PtCoO2 (01-12) on top of Co2MnAl (110)
functional: r²SCAN+rVV10
ideal work of separation: 3.14 J m-2
minimum interfacial distance: 1.89 Å
ΔΦ (film relative to the substrate): 0.35 eV

InAlAs2 (110)–Ti2Pd3 interface
functional: r²SCAN with HSE06 band edges
remark: this method failed its lab check
Φ_Bn: 0.49 eV
Φ_Bp: 0.87 eV

crystalline HfZrC2 on amorphous HfSiO4
functional: r²SCAN with HSE06 band edges
remark: a learned potential made the glass; doubtful
Φ_Bp: 3.999 eV

CuScO2 (10-10) on top of GaSe (0001) [P6_3/mmc]
functional: r²SCAN+rVV10
ideal work of separation: 0.33 J m-2
minimum interfacial distance: 3.13 Å
interface dipole barrier: 0.02 eV

NbB2 (0001) on top of ZrRh3 (111)
functional: r²SCAN+rVV10
ideal work of separation: 5.28 J m-2
minimum interfacial distance: 2.18 Å
ΔΦ (film relative to the substrate): 1.83 eV

Ru2B3 on AlN(000-1)
functional: r2SCAN
areal energy density of the interface: 1.86 J m-2

Ca (100) on top of δ-NbN (100)
functional: r²SCAN+rVV10
ideal work of separation: 1.28 J m-2
minimum interfacial distance: 2.39 Å
ΔΦ (film relative to the substrate): -0.40 eV

ScAlN2 (110) [wurtzite (10-10)] on BeTe (110)
functional: r²SCAN+rVV10 with HSE06 band edges
VBM of the film relative to the substrate: -2.33 eV
CBM of the film relative to the substrate: -0.51 eV

ScRh3 (110)/ZnGeAs2 (110) contact
functional: r²SCAN+rVV10 with HSE06 band edges
remark: this method failed a lab check: a barrier's change between two metals on one substrate
Φ_Bn: 0.73 eV
Φ_Bp: 0.29 eV

Pt (100) on top of HfSe3 (001)
functional: r²SCAN+rVV10
minimum interfacial distance: 2.39 Å
interface dipole barrier: 0.95 eV

Pm-3m TiRe(110) on P-3m1 SrMg2N2(0001)
functional: r²SCAN+rVV10 with HSE06 band edges
remark: this method failed a lab check: a barrier's change between two metals on one substrate
Φ_Bn: 0.97 eV
Φ_Bp: 1.98 eV

ZrO2 covered by crystalline Nb3TaC4, with 2 interfacial O atoms per nm²
functional: r2SCAN
remark: a learned potential made the glass
separated-electrode WF: 5.517 eV
ideal work of separation with unrelaxed surfaces: 3.714 J m-2

AlGaAs2 (001) [zincblende (100)] on BeTe (100), fit 2
functional: r²SCAN+rVV10 with dielectric-dependent hybrid r²SCAN band edges
remark: not checked against measurements
VBM of the film relative to the substrate: -0.26 eV
CBM of the film relative to the substrate: -1.13 eV

SrHfO3 (001) with a Cu (111) overlayer
functional: r²SCAN+rVV10
remark: this method failed a lab check: a work of adhesion's change between two substrates
ideal work of separation: 1.17 J m-2
adhesion energy W_ad (capped at twice the metal's surface energy): 1.17 J m-2
contact angle θ: 112 deg

Ti2N (110)/TiS2 (0001) contact
functional: r²SCAN+rVV10 with HSE06 band edges
remark: this method failed a lab check: a barrier's change between two metals on one substrate
Φ_Bn: 0.23 eV
Φ_Bp: 0.38 eV

Ag (100) on top of ThCu2P2 (0001)
functional: r²SCAN+rVV10
minimum interfacial distance: 2.53 Å
interface dipole barrier: -0.14 eV

amorphous-SiO2/mostly crystalline HfO2 interface with an oxide layer of Mo and Ti in a 50:50 ratio
functional: r²SCAN with HSE06's opening
remark: a learned potential made the glass
theoretical band gap of the slab: 3.312 eV

interfacial O interstitial, TiGe2(010) on Ge(001), 1.24·10¹⁴ at./cm²
functional: r2SCAN
remark: another sort of site lies lower; the Fermi level reaches a band edge; an idealized interface; this method failed its lab check
dopant-induced shift of the electron Schottky barrier: 0.07 eV

rhombohedral CuAlO2 (01-12) on TaRuSb (110)
functional: r²SCAN+rVV10 with HSE06 band edges
VBM of the film relative to the substrate: -1.65 eV
CBM of the film relative to the substrate: 0.60 eV

AlGaSb2 (001)–Bi interface
functional: r²SCAN with HSE06 band edges
remark: this method failed a lab check: a barrier's change between two contacts on one III–V crystal; this method failed a lab check: a barrier's change between two nitrides or other such compounds on Si or Ge
Φ_Bn: 0.56 eV
Φ_Bp: 0.29 eV

F-43m CdS(110) on F-43m BeTe(110)
functional: HSE06
remark: this method missed its lab check
CBM of the film relative to the substrate: -1.75 eV

Sr3Sn2O7 (100) on BaSrTi2O6 (110) [perovskite (100)]
functional: r²SCAN+rVV10 with HSE06 band edges
VBM of the film relative to the substrate: -0.47 eV
CBM of the film relative to the substrate: 0.35 eV

Fm-3m LaN(100) on I41/a AgTcO4(001)
functional: r²SCAN+rVV10 with HSE06 band edges
VBM of the film relative to the substrate: 2.00 eV
CBM of the film relative to the substrate: 0.12 eV

Al0.7Si0.3O1.65 on top of 4H-SiC
functional: r²SCAN with hybrid band edges
remark: a learned potential made the glass
valence band offset (VBO, barrier for holes): 3.182 eV